[WC] B₂PbS₃Se (#5): mixing energy relative to PbB₂Se₄ and PbB₂S₄ in the I422 structure = 3.300 meV/atom
[CAM-B3LYP] B₂PbSSe₃ (#5) (remark: doubtful: it includes the strain energy of another functional's geometry): mixing energy relative to PbB₂Se₄ and PbB₂S₄ in the I422 structure = 3.129 meV/atom